DFT results

formula  case  functional  remark  result
interstitial H in a stack of monoclinic HfO2(010) between TiN(001) electrodes with 7.5 more O per nm²  6.6 Å from the electrode's outer plane at interface 1, in the monoclinic HfO2, 9.4×10¹³ per cm²  LAK  one site in one model; only one void was searched; not checked against measurements  ΔE_f at the gate-electrode Fermi level, H2 molecules as reference 0.95 eV
EtSH adsorbed on dried amorphous SiO2, with strained, exposed Si and 1.4 free OH per nm²  associative (non-dissociative) adsorption at 0.69 nm⁻²  r2SCAN+rVV10  one small patch, and a learned potential made the glass; the surface is metastable, as it has a lower form; at best metastable, as a reacted form is lower in r2SCAN+rVV10  sum of the net atomic Bader charges over the adsorbate 0.10 e; change in vacuum level on adsorption -0.77 eV
gas-phase reaction Ti(iBu)4 → Ti(iBu)3 + iBu  -  a collision-limit estimate on ωB97M-V//PBE0-D3(BJ)  not checked against measurements  upper bound on log10(k∞/s⁻¹) at 200 °C -6.4; upper bound on log10(k∞/s⁻¹) at 300 °C -1.6; upper bound on log10(k∞/s⁻¹) at 400 °C 1.8
In-doped wurtzite AlN with In on 16.7% of cation sites, confined to alternate (0001) planes  zero stress, Al40In8N48 supercell, lowest-energy unconstrained polarization switching path found for 48 formula units  DFT-r2SCAN  not checked against measurements  polarisation switching barrier 91.8 meV per formula unit
O vacancy plus added NH near the interface between amorphous Al2O3 and the amorphous InGaZnO4 beneath it  d_int = 0.2 Å (in a-InGaZnO4, from interface #1)  DFT-r2SCAN  one site in one model; a lower structure may be missing; the passivant doesn't stay bonded at the defect; includes a wider rearrangement of the stack; an unsure charge correction; not checked against measurements  defect passivation energy versus isolated N2 and H2 molecules, negative if exothermic, E_F at mid-gap of amorphous InGaZnO4 0.72 eV; ΔE for passivation by NH3 with H2 released, negative if exothermic, E_F at mid-gap of a-InGaZnO4 1.71 eV
m-phase ZrO2 (P21/c) containing yttrium at 12.5% and molybdenum at 6.25% of all cations  σ = 0, single SQS configuration, Zr26Y4Mo2O64  DFT-HSE06  not checked against measurements  computed band gap E_g (counting any defect levels) 3.25 eV
clean RuAl(110) slab  Al atom (in C2H6Al; bonded to 2 C, and to 2 Ru of the surface) of reacted AlMe2Cl (split into C2H6Al (on Ru) and Cl (on Al and Ru)), adsorption density 1.00 nm⁻²  r2SCAN on r2SCAN+rVV10 geometries  other products may be lower  ground-state QTAIM charge of Al 2.00 e; q_Bader(Al) with the core hole (hole charge included) 1.11 e; Bader electrons gained by the adsorbate upon core-hole creation (overestimates the charge transfer) 1.63
gaseous RuCpMe(CO)  name: carbonyl(cyclopentadienyl)(methyl)ruthenium  ωB97M-V//ωB97X-D3(BJ)  -  Ru(4d) character of the attached electron's orbital at the anion's equilibrium geometry 60 %; C(2p) character of the attached electron's orbital at the anion's equilibrium geometry 30 %; root-mean-square orbital radius r_rms of the excess electron (relaxed anion) 1.8 angstrom
Si•(Si₂Ge) dangling bond near the HfO2/SiO2/Si0.75Ge0.25(001) interface with the Si0.75Ge0.25 held to the Si in-plane lattice  Si0.75Ge0.25 side, 0.5 Å from interface 1, i.e. the upper (001) face of Si0.75Ge0.25 meeting SiO2  DFT-HSE06  one site in one model; this method failed its lab check on Si and SiC  (0/-1) charge transition level above the VBM of Si0.75Ge0.25 0.57 eV
gaseous CH2ClCH2Cl⁻  doublet, in loosely held pieces, anion of: 1,2-dichloroethane  ωB97X-D3(BJ)  -  algebraically smallest Hirshfeld charge of an individual chlorine atom -0.75 e; maximum Cl partial atomic charge (Hirshfeld) -0.21 e; lowest Hirshfeld spin population among the chlorine atoms 0.09; maximum Hirshfeld spin population on a single Cl atom 0.12
gas-phase ion-pair formation e⁻ + pyrazine → C4H3N2⁺ (SMILES [c]1cnccn1) + H⁻ + e⁻  -  r2SCAN-D4//ωB97X-D3(BJ)  not checked against measurements  thermochemical reaction threshold ΔE(0 K) 11.60 eV
Sc-doped wurtzite GaN with Sc on 25% of cation sites, filling adjacent (0001) planes one after another  fully relaxed Ga36Sc12N48 supercell  HSE06 on r2SCAN+rVV10 geometries  this method missed its lab check  computed band gap E_g (counting any defect levels) 3.39 eV
AlN with dual cation substitution by Ca (12.5%) and Ge (12.5%) in the layered-hexagonal (h-BN-type) phase, layers held planar  σ = 0, single SQS configuration, Al36Ca6Ge6N48  r2SCAN+rVV10  -  effective number of nearest neighbors of N 4.2; mean bond length around N 1.964 angstrom
(111) surface of TiN with a full oxygen overlayer where the next nitrogen layer would lie and hydrogen on every third oxygen atom  C atom (in C2H7N, which has no bond to the surface; bonded to 3 H and N; one of 2 alike) of reacted Sn(NMe2)4 (split into C6H20N3Sn (with H2 from the slab, with no bond to the surface) and C2H7N (with H from the slab, with no bond to the surface)), adsorption density 1.08 nm⁻²  r2SCAN ΔSCF on r2SCAN+rVV10 geometries  not checked against measurements; an idealized termination; other products may be lower; the hole is probably overscreened in this small cell  vacuum-referenced C 1s binding-energy shift (using the adsorbate-free surface work function) relative to C bonded to 3 H and N in gaseous Sn(NMe2)4 -1.27 eV; final-state (screening) part of the C 1s shift (relative to C bonded to 3 H and N in gaseous Sn(NMe2)4, after adding the adsorbate-free surface's work function) -1.02 eV
6.25 cat.% Ce-doped tetragonal HfO2 (P42/nmc), dopants filling adjacent cation planes in turn normal to the polar-phase b axis  fully relaxed Hf30Ce2O64 supercell  HSE06 on r2SCAN+rVV10 geometries  not checked against measurements  computed band gap E_g (counting any defect levels) 4.28 eV
Cl-precovered Mo(110) (8.9 Cl per nm²) with adsorbed HCO  1.12 nm² of surface per periodic cell  RPBE//rev-vdW-DF2  the same calculation in rev-vdW-DF2 missed its lab check on clean surfaces  reaction energy to form it from the gases CH4, H2O and H2 2.94 eV; ΔΔE_ads vs. clean surface (positive = weaker binding) 1.98 eV